Relaxed structures from a DFT study of W on Si's site at the 90° Shockley partial in Si (Fd-3m)

They can include metastable forms and reference structures, such as a clean host or a free molecule. Learned potentials proposed many of the starting structures, and made any amorphous part.

The defect in the dipole's cell (Si575W, charge -2), relaxed in r2SCAN:
576
Lattice="18.8433 -18.9121 -0.0004 21.0148 18.9121 -0.0003 0 0 15.3992" pbc="T T T"
Si 16.442 -12.998 0.034
Si 23.079 -12.994 0.041
Si 18.659 -12.208 0.032
Si 25.253 -12.162 0.037
Si 11.926 -9.849 0.025
Si 7.476 -6.649 0.043
Si 9.707 -5.778 0.041
Si 31.755 -2.818 0.044
Si 30.705 3.362 0.047
Si 30.712 5.79 0.041
Si 32.941 6.664 0.037
Si 26.257 9.059 0
Si 28.496 9.864 0.027
Si 15.159 12.174 0.017
Si 21.75 12.213 0.027
Si 17.331 13.01 0.022
Si 23.966 13.002 0.037
Si 20.998 -16.153 0.086
Si 16.52 -15.362 0.066
Si 9.697 -3.363 0.06
Si 5.062 -2.745 0.092
Si 37.872 -0.389 0.127
Si 35.574 0.376 0.117
Si 35.317 2.745 0.06
Si 8.645 2.889 0.122
Si 4.333 3.565 0.09
Si 17.219 15.365 0.052
Si 23.865 15.362 0.072
Si 19.398 16.17 0.066
Si 4.724 -0.391 0.232
Si 2.466 0.4 0.162
Si 9.1 0.61 0.504
Si 31.086 -0.601 0.62
Si 11.361 0.615 1.456
Si 28.907 -0.661 1.596
Si 15.759 -0.395 1.719
Si 26.387 -3.627 1.84
Si 13.152 -3.469 1.833
Si 19.901 -3.542 1.847
Si 28.586 -2.951 1.824
Si 15.454 -2.74 1.834
Si 22.135 -2.736 1.842
Si 22.392 -0.384 1.806
Si 18.02 0.389 1.78
Si 24.634 0.412 1.774
Si 18.292 2.739 1.83
Si 11.775 2.9 1.795
Si 20.527 3.546 1.845
Si 13.99 3.59 1.816
Si 21.936 -9.855 1.921
Si 15.29 -9.839 1.925
Si 28.52 -9.801 1.873
Si 17.522 -9.055 1.918
Si 24.131 -9.053 1.915
Si 30.737 -6.79 1.87
Si 17.558 -6.692 1.883
Si 24.145 -6.714 1.881
Si 26.346 -5.955 1.863
Si 19.79 -5.901 1.879
Si 32.904 -5.949 1.935
Si 13.086 -5.849 1.882
Si 24.964 2.755 1.855
Si 27.26 3.497 1.862
Si 14.054 5.929 1.851
Si 20.636 5.906 1.874
Si 27.334 5.873 1.9
Si 16.26 6.7 1.87
Si 22.868 6.699 1.885
Si 9.686 6.795 1.867
Si 16.279 9.046 1.899
Si 22.9 9.063 1.915
Si 11.904 9.807 1.873
Si 18.475 9.855 1.91
Si 25.132 9.851 1.928
Si 18.433 12.211 1.94
Si 17.673 -16.147 1.995
Si 19.874 -15.356 2
Si 13.083 -13.018 1.966
Si 19.775 -13.001 1.962
Si 15.31 -12.21 1.956
Si 21.974 -12.208 1.959
Si 10.813 -9.02 1.952
Si 10.827 -6.614 1.956
Si 6.318 -5.879 1.972
Si 32.84 -3.604 1.967
Si 6.245 -3.508 2.004
Si 34.979 -2.746 1.995
Si 8.466 -2.642 2.018
Si 38.97 0.402 2.048
Si 31.94 2.669 2.01
Si 5.434 2.767 2.023
Si 34.166 3.521 1.989
Si 7.565 3.656 2.033
Si 7.507 5.987 1.967
Si 29.594 6.635 1.954
Si 29.608 9.039 1.955
Si 25.107 12.222 1.956
Si 20.631 13.007 1.953
Si 20.52 15.365 1.984
Si 22.719 16.155 1.999
Si 1.376 -0.399 2.07
Si 34.583 -0.401 2.121
Si 5.802 0.419 2.174
Si 8.081 -0.305 2.364
Si 32.3 0.331 2.352
Si 12.389 -0.3 3.449
Si 27.988 0.312 3.549
Si 14.682 0.399 3.623
Si 19.084 -0.4 3.721
Si 25.714 -0.399 3.67
Si 21.331 0.41 3.736
Si 15 2.745 3.735
Si 10.772 3.75 3.744
Si 18.633 -9.844 3.848
Si 25.221 -9.831 3.843
Si 20.848 -9.052 3.842
Si 27.419 -9.057 3.803
Si 14.166 -9.046 3.847
Si 14.197 -6.665 3.812
Si 20.879 -6.693 3.809
Si 27.42 -6.738 3.789
Si 29.639 -6.06 3.786
Si 16.452 -5.901 3.804
Si 23.092 -5.892 3.803
Si 29.635 -3.757 3.757
Si 16.554 -3.538 3.766
Si 23.191 -3.535 3.775
Si 18.814 -2.752 3.769
Si 25.409 -2.748 3.758
Si 12.031 -2.641 3.751
Si 28.385 2.659 3.773
Si 21.609 2.761 3.774
Si 17.225 3.531 3.758
Si 23.868 3.553 3.782
Si 17.329 5.887 3.787
Si 23.972 5.915 3.812
Si 10.78 6.056 3.781
Si 12.999 6.734 3.781
Si 19.542 6.695 3.802
Si 26.225 6.686 3.826
Si 13.001 9.054 3.797
Si 19.572 9.055 3.829
Si 15.194 9.841 3.823
Si 21.787 9.851 3.843
Si 20.999 -16.153 3.93
Si 16.545 -15.351 3.919
Si 16.449 -12.99 3.885
Si 23.079 -12.996 3.889
Si 18.665 -12.204 3.882
Si 25.253 -12.164 3.887
Si 11.927 -9.847 3.876
Si 7.475 -6.645 3.894
Si 9.707 -5.777 3.891
Si 9.697 -3.361 3.91
Si 31.761 -2.872 3.922
Si 5.063 -2.744 3.936
Si 35.346 2.759 3.925
Si 30.722 3.381 3.911
Si 4.333 3.564 3.937
Si 30.712 5.799 3.891
Si 32.945 6.665 3.888
Si 26.255 9.066 3.854
Si 28.494 9.868 3.878
Si 15.16 12.18 3.852
Si 21.752 12.212 3.871
Si 17.337 13.005 3.871
Si 23.967 13.002 3.884
Si 17.234 15.358 3.911
Si 23.867 15.362 3.916
Si 19.411 16.164 3.92
Si 37.923 -0.391 3.993
Si 2.472 0.402 3.993
Si 35.658 0.399 4.033
Si 8.643 2.89 3.971
Si 4.727 -0.389 4.07
Si 31.309 -0.598 4.353
Si 9.095 0.61 4.355
Si 11.356 0.614 5.306
Si 29.07 -0.613 5.365
Si 15.758 -0.395 5.575
Si 18.02 0.392 5.645
Si 24.675 0.405 5.621
Si 11.773 2.899 5.645
Si 28.519 -9.805 5.724
Si 30.736 -6.795 5.717
Si 17.559 -6.69 5.734
Si 24.163 -6.695 5.731
Si 19.791 -5.9 5.731
Si 26.369 -5.926 5.711
Si 13.087 -5.848 5.733
Si 26.431 -3.587 5.683
Si 13.152 -3.468 5.684
Si 19.9 -3.541 5.7
Si 28.647 -2.902 5.663
Si 15.454 -2.74 5.686
Si 22.133 -2.735 5.697
Si 22.417 -0.386 5.654
Si 18.29 2.742 5.685
Si 24.975 2.752 5.701
Si 20.525 3.549 5.702
Si 27.276 3.486 5.708
Si 13.988 3.589 5.667
Si 14.053 5.928 5.703
Si 20.634 5.908 5.727
Si 27.339 5.868 5.746
Si 16.261 6.693 5.713
Si 22.866 6.702 5.74
Si 9.685 6.791 5.718
Si 16.284 9.036 5.736
Si 11.903 9.802 5.722
Si 17.693 -16.139 5.848
Si 13.089 -13.013 5.818
Si 19.785 -12.992 5.812
Si 15.316 -12.208 5.807
Si 21.983 -12.199 5.809
Si 15.292 -9.837 5.776
Si 21.945 -9.845 5.771
Si 17.524 -9.053 5.769
Si 10.814 -9.017 5.802
Si 24.141 -9.039 5.764
Si 10.827 -6.612 5.805
Si 32.915 -5.984 5.788
Si 6.314 -5.873 5.82
Si 32.855 -3.65 5.824
Si 34.986 -2.76 5.848
Si 34.179 3.525 5.846
Si 7.505 5.985 5.818
Si 29.597 6.639 5.805
Si 29.609 9.044 5.804
Si 22.898 9.066 5.768
Si 18.479 9.849 5.757
Si 25.129 9.854 5.781
Si 18.443 12.203 5.786
Si 25.104 12.226 5.808
Si 20.64 13.001 5.8
Si 20.537 15.357 5.833
Si 22.732 16.153 5.847
Si 19.889 -15.348 5.85
Si 6.241 -3.503 5.852
Si 8.463 -2.64 5.867
Si 1.417 -0.398 5.914
Si 39.035 0.414 5.892
Si 31.957 2.66 5.867
Si 5.43 2.765 5.873
Si 7.562 3.654 5.884
Si 34.624 -0.41 6.001
Si 5.79 0.417 6.024
Si 8.073 -0.304 6.215
Si 32.342 0.318 6.197
Si 12.383 -0.3 7.297
Si 28.092 0.311 7.386
Si 25.788 -0.393 7.511
Si 14.675 0.402 7.473
Si 27.425 -6.732 7.639
Si 29.644 -6.055 7.633
Si 29.652 -3.75 7.606
Si 16.558 -3.535 7.618
Si 23.209 -3.526 7.621
Si 18.822 -2.749 7.624
Si 25.432 -2.736 7.603
Si 12.028 -2.641 7.6
Si 19.109 -0.399 7.576
Si 21.37 0.405 7.595
Si 14.999 2.746 7.585
Si 28.409 2.664 7.625
Si 21.619 2.759 7.624
Si 17.221 3.538 7.61
Si 23.88 3.545 7.634
Si 10.771 3.749 7.594
Si 17.325 5.895 7.64
Si 10.778 6.054 7.632
Si 12.996 6.736 7.633
Si 16.459 -12.983 7.736
Si 23.08 -12.994 7.741
Si 18.673 -12.198 7.733
Si 25.254 -12.161 7.737
Si 11.931 -9.84 7.726
Si 18.64 -9.838 7.698
Si 25.224 -9.827 7.694
Si 27.421 -9.052 7.652
Si 14.171 -9.042 7.698
Si 20.854 -9.046 7.692
Si 14.2 -6.661 7.662
Si 20.888 -6.687 7.659
Si 7.472 -6.64 7.74
Si 16.456 -5.898 7.655
Si 23.103 -5.883 7.653
Si 9.705 -5.775 7.74
Si 30.721 5.811 7.74
Si 23.975 5.91 7.662
Si 19.54 6.698 7.654
Si 26.229 6.678 7.675
Si 32.954 6.673 7.741
Si 12.999 9.057 7.65
Si 19.571 9.056 7.682
Si 26.256 9.062 7.702
Si 15.205 9.809 7.666
Si 21.785 9.853 7.696
Si 28.491 9.876 7.723
Si 15.184 12.134 7.688
Si 21.751 12.214 7.726
Si 17.349 12.991 7.717
Si 23.966 13.004 7.737
Si 20.999 -16.152 7.786
Si 16.561 -15.343 7.77
Si 9.695 -3.36 7.759
Si 31.79 -2.904 7.767
Si 5.063 -2.744 7.791
Si 37.995 -0.391 7.823
Si 35.368 2.767 7.778
Si 8.642 2.889 7.822
Si 30.738 3.395 7.761
Si 4.334 3.565 7.79
Si 17.255 15.343 7.754
Si 23.867 15.364 7.772
Si 19.428 16.158 7.763
Si 4.724 -0.389 7.93
Si 2.467 0.401 7.86
Si 35.768 0.417 7.852
Si 31.362 -0.628 8.179
Si 9.094 0.609 8.204
Si 11.355 0.614 9.157
Si 29.151 -0.601 9.251
Si 15.756 -0.394 9.419
Si 26.445 -3.575 9.533
Si 13.151 -3.467 9.533
Si 28.66 -2.883 9.508
Si 15.453 -2.738 9.535
Si 22.48 -0.384 9.513
Si 18.016 0.393 9.483
Si 24.772 0.394 9.495
Si 18.29 2.744 9.532
Si 11.773 2.898 9.495
Si 20.527 3.549 9.548
Si 13.987 3.59 9.516
Si 15.299 -9.829 9.627
Si 21.948 -9.843 9.622
Si 28.518 -9.802 9.575
Si 17.53 -9.048 9.619
Si 24.144 -9.034 9.614
Si 30.733 -6.779 9.574
Si 17.566 -6.685 9.584
Si 24.171 -6.689 9.581
Si 32.94 -6.046 9.617
Si 19.801 -5.894 9.581
Si 26.377 -5.917 9.561
Si 13.086 -5.846 9.582
Si 32.909 -3.735 9.62
Si 19.918 -3.535 9.551
Si 22.158 -2.73 9.55
Si 24.995 2.748 9.553
Si 27.291 3.477 9.565
Si 14.053 5.929 9.552
Si 20.634 5.909 9.576
Si 27.346 5.863 9.596
Si 16.259 6.699 9.571
Si 22.867 6.701 9.588
Si 29.592 6.661 9.643
Si 9.685 6.793 9.568
Si 16.281 9.042 9.601
Si 22.899 9.065 9.617
Si 29.606 9.058 9.645
Si 11.899 9.813 9.575
Si 18.477 9.85 9.611
Si 25.13 9.852 9.63
Si 18.44 12.203 9.645
Si 17.686 -16.143 9.708
Si 19.884 -15.35 9.705
Si 13.102 -13.002 9.669
Si 19.783 -12.993 9.665
Si 15.326 -12.199 9.658
Si 21.982 -12.198 9.661
Si 10.815 -9.012 9.651
Si 10.827 -6.609 9.654
Si 6.316 -5.877 9.673
Si 6.242 -3.506 9.706
Si 35.011 -2.776 9.685
Si 8.463 -2.641 9.719
Si 31.984 2.691 9.71
Si 5.432 2.766 9.725
Si 34.201 3.539 9.7
Si 7.563 3.656 9.734
Si 7.505 5.987 9.668
Si 25.105 12.224 9.658
Si 20.636 13.004 9.656
Si 20.53 15.361 9.693
Si 22.726 16.155 9.704
Si 1.397 -0.397 9.783
Si 34.773 -0.409 9.794
Si 39.003 0.407 9.779
Si 5.794 0.418 9.878
Si 32.564 0.375 9.854
Si 8.076 -0.305 10.066
Si 12.385 -0.3 11.148
Si 14.677 0.4 11.321
Si 19.099 -0.398 11.409
Si 25.904 -0.402 11.402
Si 28.282 0.277 11.375
Si 21.356 0.407 11.417
Si 14.999 2.745 11.434
Si 10.771 3.75 11.444
Si 18.639 -9.84 11.549
Si 25.225 -9.824 11.544
Si 14.171 -9.039 11.547
Si 20.855 -9.045 11.542
Si 27.421 -9.047 11.502
Si 14.201 -6.66 11.511
Si 20.894 -6.686 11.509
Si 27.425 -6.725 11.491
Si 29.635 -6.026 11.493
Si 16.455 -5.896 11.503
Si 23.112 -5.879 11.505
Si 29.616 -3.711 11.479
Si 16.558 -3.535 11.464
Si 23.232 -3.521 11.476
Si 31.804 -3.025 11.518
Si 18.819 -2.748 11.466
Si 25.464 -2.73 11.468
Si 12.029 -2.641 11.451
Si 28.431 2.655 11.48
Si 21.62 2.759 11.468
Si 17.222 3.536 11.459
Si 23.882 3.545 11.478
Si 17.326 5.893 11.492
Si 23.977 5.909 11.509
Si 10.778 6.055 11.481
Si 12.997 6.736 11.481
Si 19.54 6.698 11.504
Si 26.232 6.677 11.523
Si 12.999 9.056 11.498
Si 19.571 9.057 11.535
Si 15.198 9.829 11.532
Si 21.785 9.852 11.545
Si 20.999 -16.152 11.638
Si 16.537 -15.356 11.626
Si 16.45 -12.992 11.59
Si 23.081 -12.993 11.591
Si 18.666 -12.202 11.584
Si 25.254 -12.159 11.587
Si 11.933 -9.836 11.574
Si 7.474 -6.646 11.594
Si 9.706 -5.777 11.591
Si 9.695 -3.361 11.61
Si 5.062 -2.745 11.642
Si 35.343 2.74 11.645
Si 30.72 3.442 11.585
Si 4.334 3.566 11.641
Si 30.72 5.84 11.563
Si 32.954 6.683 11.586
Si 26.257 9.06 11.551
Si 28.495 9.868 11.578
Si 15.168 12.161 11.572
Si 21.751 12.213 11.577
Si 17.34 12.996 11.574
Si 23.965 13.002 11.588
Si 17.238 15.346 11.622
Si 23.865 15.362 11.624
Si 19.411 16.163 11.624
Si 31.797 -0.736 11.744
Si 37.921 -0.392 11.712
Si 2.468 0.401 11.715
Si 8.642 2.889 11.671
Si 4.725 -0.39 11.781
Si 35.656 0.373 11.805
Si 9.094 0.61 12.055
Si 11.356 0.614 13.007
Si 15.758 -0.395 13.266
Si 22.434 -0.385 13.332
Si 18.02 0.393 13.328
Si 24.702 0.393 13.292
Si 11.773 2.899 13.344
Si 28.516 -9.805 13.423
Si 30.726 -6.79 13.418
Si 17.561 -6.69 13.431
Si 24.184 -6.676 13.433
Si 19.793 -5.899 13.427
Si 26.393 -5.89 13.416
Si 13.086 -5.848 13.432
Si 13.152 -3.469 13.383
Si 19.907 -3.54 13.393
Si 26.498 -3.54 13.398
Si 28.713 -2.779 13.414
Si 15.453 -2.739 13.382
Si 22.142 -2.733 13.388
Si 29.36 -0.471 13.378
Si 18.292 2.743 13.38
Si 24.987 2.743 13.396
Si 20.528 3.549 13.394
Si 27.288 3.473 13.409
Si 13.988 3.589 13.366
Si 14.053 5.929 13.401
Si 20.635 5.908 13.425
Si 27.346 5.857 13.442
Si 16.259 6.699 13.422
Si 22.868 6.701 13.436
Si 9.684 6.791 13.417
Si 11.897 9.806 13.42
Si 13.081 -13.019 13.515
Si 19.783 -12.993 13.514
Si 15.307 -12.209 13.506
Si 21.982 -12.195 13.51
Si 15.292 -9.837 13.475
Si 21.951 -9.839 13.472
Si 17.523 -9.053 13.467
Si 10.814 -9.018 13.502
Si 24.149 -9.025 13.465
Si 10.827 -6.614 13.504
Si 32.902 -5.979 13.497
Si 6.316 -5.878 13.523
Si 32.846 -3.643 13.517
Si 34.968 -2.735 13.532
Si 31.886 2.645 13.501
Si 34.125 3.517 13.536
Si 7.505 5.985 13.518
Si 29.601 6.634 13.501
Si 16.28 9.043 13.454
Si 29.61 9.038 13.503
Si 22.9 9.065 13.466
Si 18.475 9.853 13.463
Si 25.131 9.852 13.478
Si 18.436 12.207 13.497
Si 25.105 12.223 13.508
Si 20.633 13.005 13.506
Si 20.525 15.361 13.543
Si 17.682 -16.145 13.555
Si 19.88 -15.35 13.554
Si 6.243 -3.506 13.555
Si 8.464 -2.642 13.569
Si 1.394 -0.399 13.633
Si 34.346 -0.428 13.649
Si 39 0.405 13.625
Si 5.432 2.765 13.575
Si 7.563 3.654 13.584
Si 22.722 16.153 13.554
Si 5.794 0.417 13.728
W 31.842 0.218 13.849
Si 8.076 -0.305 13.917
Si 12.387 -0.301 14.995
Si 27.939 0.307 15.127
Si 25.686 -0.401 15.242
Si 14.681 0.401 15.17
Si 27.425 -6.731 15.34
Si 29.644 -6.053 15.34
Si 29.647 -3.749 15.321
Si 16.556 -3.537 15.313
Si 23.197 -3.537 15.317
Si 18.819 -2.751 15.315
Si 25.414 -2.749 15.305
Si 12.03 -2.642 15.3
Si 19.097 -0.401 15.259
Si 21.35 0.406 15.264
Si 28.371 2.646 15.35
Si 15.001 2.745 15.283
Si 21.616 2.758 15.316
Si 17.223 3.535 15.308
Si 23.877 3.545 15.322
Si 10.773 3.751 15.294
Si 17.327 5.892 15.342
Si 10.779 6.056 15.331
Si 12.998 6.737 15.33
Si 12.998 9.058 15.346
Si 18.632 -9.847 15.396
Si 25.223 -9.828 15.393
Si 20.847 -9.053 15.391
Si 27.42 -9.051 15.351
Si 14.166 -9.046 15.396
Si 14.198 -6.665 15.361
Si 20.88 -6.695 15.356
Si 16.453 -5.9 15.352
Si 23.093 -5.892 15.35
Si 23.977 5.909 15.356
Si 19.541 6.698 15.353
Si 26.23 6.678 15.368
Si 19.571 9.057 15.383
Si 15.194 9.838 15.38
Si 21.786 9.852 15.394
